Simulation summary

formula  space group  case  method  remark  result
BaLi2O4Si  P63cm  -  r2SCAN meta-GGA  -  u_rms,∥c(O, 298 K) 0.101 Å; rms vibrational amplitude of oxygen in a direction perpendicular to c at 298 K 0.101 Å
BrOPr  P4/nmm  temperature: 600 K  r2SCAN+rVV10  -  median free path ℓ of the phonons that carry heat 7.2 nm; median group velocity of heat-carrying phonons 2.5 km s⁻¹; median heat-carrier lifetime 3.1 ps
CuF5Y  C2/c  temperature: 300 K  r2SCAN meta-GGA  -  median vg of heat-carrying phonons along the κ_max direction 3.1 km s⁻¹; median τ of heat-carrying phonons along the κ_max direction 1.2 ps
Mg2Pt  I4/mcm  -  PBEsol with spin–orbit coupling  -  Tc with μ* = 0.10 0.00 K; Tc with μ* = 0.16 0.00 K
AgGaMg2Te4  I-42m  conduction electrons  r2SCAN with spin–orbit coupling  -  maximum power factor per unit relaxation time (PF/τ) at 300 K 6.3 ×10¹⁰ W/(m K² s); maximum power factor per unit relaxation time (PF/τ) at 600 K 18 ×10¹⁰ W/(m K² s); maximum power factor per unit relaxation time (PF/τ) at 900 K 29 ×10¹⁰ W/(m K² s)
O8SnTi3  Immm  hole transport  HSE06 with spin–orbit coupling  -  Seebeck coefficient (1e+18 cm⁻³ doping, 600 K) 662 μV K⁻¹; Seebeck coefficient (1e+19 cm⁻³ doping, 600 K) 464 μV K⁻¹; Seebeck coefficient (1e+20 cm⁻³ doping, 600 K) 270 μV K⁻¹; Seebeck coefficient (1e+21 cm⁻³ doping, 600 K) 101 μV K⁻¹
Ba2Cu2IrO6  R-3m  -  r2SCAN meta-GGA  has imaginary modes; may be too low, without LO-TO splitting  highest lattice vibrational frequency 686 1/cm
C6H4Cl2N2Ni  Pnma  -  r2SCAN+rVV10  has imaginary modes; without LO-TO splitting  highest optical phonon frequency at Γ 3218 1/cm
Mg2B24C  P-4n2  electrons  HSE06 with spin–orbit coupling  -  Seebeck coefficient (1e+18 cm⁻³ doping, 300 K) -448 μV K⁻¹; Seebeck coefficient (1e+19 cm⁻³ doping, 300 K) -255 μV K⁻¹; Seebeck coefficient (1e+20 cm⁻³ doping, 300 K) -100 μV K⁻¹; Seebeck coefficient (1e+21 cm⁻³ doping, 300 K) -35 μV K⁻¹
Cl6Cs2Ge  Fm-3m  conduction electrons  r2SCAN with spin–orbit coupling  -  Seebeck coefficient (1e+18 cm⁻³ doping, 600 K) -524 μV K⁻¹; Seebeck coefficient (1e+19 cm⁻³ doping, 600 K) -328 μV K⁻¹; Seebeck coefficient (1e+20 cm⁻³ doping, 600 K) -148 μV K⁻¹; Seebeck coefficient (1e+21 cm⁻³ doping, 600 K) -38 μV K⁻¹
Na6O9S2  Fm-3m  -  r2SCAN meta-GGA  -  atomic volume 13.1 Å³/atom
Bi3S6Sb  P21/m  conduction electrons  HSE06 with spin–orbit coupling  -  Seebeck coefficient (1e+18 cm⁻³ doping, 600 K) -536 μV K⁻¹; Seebeck coefficient (1e+19 cm⁻³ doping, 600 K) -339 μV K⁻¹; Seebeck coefficient (1e+20 cm⁻³ doping, 600 K) -152 μV K⁻¹; Seebeck coefficient (1e+21 cm⁻³ doping, 600 K) -47 μV K⁻¹